Simulation summary

CaO10P2V2 (space group #43) by r2SCAN+U and HSE06 → highest polar longitudinal optical phonon frequency 1159 cm⁻¹
BeF4Li2 (space group #148) by r2SCAN → highest polar longitudinal optical phonon frequency 920 cm⁻¹
ZrTeO5 (space group C2/c) by r2SCAN → highest polar longitudinal optical phonon frequency 967 cm⁻¹
F4Te (space group #19) by r2SCAN and r2SCAN+rVV10 → highest polar longitudinal optical phonon frequency 681 cm⁻¹
Cu4O10Se3 (space group #2) by r2SCAN and HSE06 → highest polar longitudinal optical phonon frequency 836 cm⁻¹
AlNiS7Y3 (space group #173) by r2SCAN and HSE06 → highest polar longitudinal optical phonon frequency 503 cm⁻¹
Ba3Hf2ZrO9 (space group P-3m1) by r2SCAN → highest polar longitudinal optical phonon frequency 791 cm⁻¹
CuCd2(PO4)2 (space group P-1) by r2SCAN and HSE06 → highest polar longitudinal optical phonon frequency 1141 cm⁻¹
Ca2CdAs2 (space group Cmc21) by r2SCAN and r2SCAN+rVV10 → highest polar longitudinal optical phonon frequency 254 cm⁻¹
BaO6RhSb (space group #149) by r2SCAN and HSE06 → highest polar longitudinal optical phonon frequency 680 cm⁻¹
B2CuO16S4 (space group #2) by r2SCAN and HSE06 → highest polar longitudinal optical phonon frequency 1421 cm⁻¹
Na2PdSe2 (space group #36) by r2SCAN → highest polar longitudinal optical phonon frequency 249 cm⁻¹
FeGa3 (space group #136) by r2SCAN → highest polar longitudinal optical phonon frequency 380 cm⁻¹
Bi3SbSe6 (space group #11) by r2SCAN and r2SCAN+rVV10 → highest polar longitudinal optical phonon frequency 209 cm⁻¹
Cl3KNi (space group #185) by r2SCAN+U and HSE06 → highest polar longitudinal optical phonon frequency 284 cm⁻¹
O6Si2Zr (space group #15) by r2SCAN → highest polar longitudinal optical phonon frequency 1186 cm⁻¹